Simulation summary

a-Al₂O₃ covered by Os₃Hf was studied in r²SCAN with HSE06 band edges (remark: a learned potential made the glass; doubtful), where its hole barrier equals 4.36 eV.